First-principles data

Task: estimate the r2SCAN+rVV10 result for wurtzite CuBr, 180° domain wall, (31-40) wall plane (IDB* structure, kink-kink separation 3.5 cells, kink-mediated wall motion using the existing kinks).
Answer: mean bond length of Cu (inside a domain) 2.432 Å, mean bond length of Cu (at the wall) 2.458 Å and mean bond length of Cu (at the moving wall's transition state) 2.466 Å